{"compound": "Ru(0001) at full monolayer H* coverage on fcc sites", "system": "reaction MoCl5 → MoCl4* + Cl*, 1.01 nm² cell", "method": "optB88-vdW//r²SCAN+rVV10", "remark": "r2SCAN+rVV10 missed its lab check on barriers", "apparent barrier (transition state vs. separated reactants) [eV]": -0.38}